Simulation summary

| Compound | Symmetry | Theory | Bulk modulus [GPa] |
|---|---|---|---|
| La₁₆PtIr₁₅O₄₈ | P1̄ | r²SCAN | 200 |
| LaTa8C8 | Cmmm | r²SCAN | 167 |
| Ga4SnSb2Se | I-42m | r2SCAN+rVV10 | 53 |
| CaScGaSiO₆ | P2₁/c | r²SCAN | 120 |
| K₃ZnW₂O₉ | P2₁/c | r2SCAN+U | 28 |
| Zn₃Ge₂Se₄S₃ | C222₁ | r²SCAN | 42 |
| Ti₄Au₄C₃ | P6̄m2 | r²SCAN | 179 |
| Y₄V₃SiO₁₆ | C222 | r2SCAN+U | 140 |
| YAlGeTe | P3̄m1 | r²SCAN | 29 |
| MoTcGe₂Si₂ | P2₁/c | r²SCAN | 190 |
| ScGaSiO₅ | Pnma | r²SCAN | 143 |
| Ba₁₀V₆O₂₅ | P6̄ | r²SCAN | 56 |